Calculations on Be$_{8}$HfTa$_{3}$ in Fmmm with r2SCAN yield a calculated density of 9.357 g/cm^3, an average nearest-neighbor distance ⟨d$_{NN}$⟩ of 2.259 angstrom, a unit-cell edge length a of 6.067 angstrom, a lattice parameter b of 7.327 angstrom, a c-axis lattice parameter of 12.67 angstrom and a mean Ta-site bond distance (CN = 12) of 2.595 angstrom.

Calculations on C$_{4}$H$_{5}$N$_{3}$O$_{2}$ in P1 (pressurized to 2 GPa) with vdW-DF-cx (remark: doubtful) yield an effective mass of electrons of 2.98 m₀.

With TASK, we obtain for C$_{7}$H$_{8}$Cl$_{2}$O$_{4}$ in C2 (remark: doubtful) an effective mass of electrons of 6.47 m₀.

With SevenNet-0 (machine-learned potential), we obtain for Mn3AuN in P-4m2 (remark: doubtful) a formation energy per atom of -0.19 eV/atom.

Calculations on CrGaSe3 in P21/m (spins ferromagnetic) with HSE06 yield a computed E$_{g}$ of 1.40 eV.

With PET-MAD-S 1.6 (machine-learned potential), we obtain for MgSb$_{4}$ in P2$_{1}$/c a formation energy per atom of -0.15 eV/atom.

With r2SCAN, we obtain for BaOsFeO$_{6}$ in P$\bar{3}$1m a formation energy per atom of -1.64 eV/atom.

With r2SCAN, we obtain for Ca$_{2}$SnTe$_{3}$ in P$\bar{3}$m1 an atomic volume of 32.8 Å^3/atom.